Calculated properties

1. freestanding (011)-oriented Hf₀.₅Zr₀.₅O₂ thin film 8 cation layers thick, cut from the ferroelectric orthorhombic Pca2_1 phase, slab with 3 additional O per side in a 37 Å² cell forming surface peroxide, c as the polar axis, Hf planes alternating with Zr planes: r2SCAN+rVV10 (remark: not checked against measurements) mean bond length of peroxide O bound to 3 cations (at the polarization's negative face) 2.25 Å, mean Bader charge of peroxide O bound to 3 cations (at the polarization's negative face) -0.77 e